Simulation summary

Compound; Space group; Theory; Remark; Effective mass of electrons [m_0]
NaCaMgInBr6; R3; HSE06; -; 0.75
Cu2HgSiS4; I-42m; r2SCAN; -; 0.18
ordered Cd0.25Zn0.25Hg0.5Se0.75Te0.25; Cm; HSE06; -; 0.05
Cs3RbS2; P-4m2; LDA; -; 0.33
InGa4Al2As7; R3m; r2SCAN; -; 0.06
ordered Li2Sn0.5Si0.5S3; Cm; r2SCAN; -; 0.90
GaAlS2Se; Cm; PBEsol; -; 0.22
CsCdHgGaSe4; C2; PBEsol; -; 0.20
Sc2S2Te; Immm; optB88-vdW; -; 0.74
ordered Mg0.2Hg0.4Zn0.4S; Imm2; PBEsol; -; 0.12
GaB2NP2; P3m1; PBEsol; -; 0.24
Cs2SrZn2Se4; C2/m; optB88-vdW; -; 0.22
HfPt2O6; P-31m; PBEsol; doubtful; 0.79
Zn3TeS2; I212121; rVV10+U; -; 0.12
Mg2CdZnTe2Se2; Pmm2; PBEsol+U; -; 0.14
Ag2HgSiO4; Pmn21; r2SCAN; doubtful: the gap is so narrow that the bands may be inverted; 0.33
Al2PSbO8; Cmmm; LDA; -; 0.36
CsLuO2; P63/mmc; PBEsol; -; 0.44
GaAsS4; I-4; mBJ; -; 1.04
Li2CaOSe; P4/mmm; r²SCAN+D4; -; 0.40
LiZrIrSn; F-43m; WC; -; 0.54
ordered Al1.5Ga0.5S3; P1; r2SCAN; doubtful; 0.46
MgCd2HgSe4; Pmm2; PBEsol+U; -; 0.06
InPO4; I-4; MGGAC; -; 0.62